Simulation summary

unmodified cobalt (0001), ordered monolayer of the thiol C18H38S (R-SH → RS* + ½ H2, R = octadecyl), Γ = 5.44 molecules nm⁻², 2/cell
functional: rev-vdW-DF2
remark: this kind of calculation missed its lab check; such tilts were far too large
average angle between the molecular tails and the surface normal: 21 degrees

amorphous phase of HfSiO4, reaction Si-O + HBr → Si-Br + H-O of one molecule with one Si-O bond, min. found across such bonds
functional: r2SCAN on r2SCAN+rVV10 geometries
remark: barely checked against measurements; a learned potential made the glass; probably about 0.2 eV too low, to judge by coupled cluster on molecules; the search is unsure in glasses with a metal; the molecule may have easier ways to react; the attacked bond doesn't fully break; a higher saddle may lie on the way
E(TS) − E(free molecule) − E(empty glass): 0.67 eV